Calculated properties

When LaAsSe (space group Pnma) is calculated with r²SCAN, the shear modulus of elasticity is 41 GPa and the Young modulus is 103 GPa.

When ZrNiAl (space group P-62m) is calculated with r2SCAN+rVV10, the specific surface energy of the easiest face in its most favourable termination is 2.27 J m⁻² and the Φ (lowest-energy face, lowest-energy termination) is 3.80 eV.

We ran r²SCAN on Zr8BC7 (space group Fm-3m) and found that its calculated density is 6.46 g/cm3, its cohesive energy E_c is 7.49 eV per atom and its electronic density of states at the Fermi level N(E_F) is 0.184 per eV per atom.

When berlinite (aluminum phosphate) (space group P3121) is calculated with r2SCAN+rVV10, the E_ST(h⁺) is 0.802 eV and the depth of the in-gap state of the self-trapped hole is 2.15 eV.

When Ag4HgGe2S7 (space group Cc) is calculated with a fit to the RPA's screening (on r2SCAN's bands), the screening parameter is 1.24 Å⁻¹.

We ran r²SCAN on Cu6GaO8 (space group Fm-3m) and found that its shear modulus of elasticity is 27 GPa and its Young modulus is 77 GPa.

When Zr36AuGe17N18 (space group P-6m2) is calculated with r²SCAN, the calculated E_g is 0.00 eV.

We ran r²SCAN on HfMoN2 (space group P63/mmc) and found that its calculated density is 11.51 g/cm3, its E_compound − E_competing phases is 401 meV per atom, its cohesive energy E_c is 6.27 eV per atom and its electronic density of states at the Fermi level N(E_F) is 0.73 per eV per atom.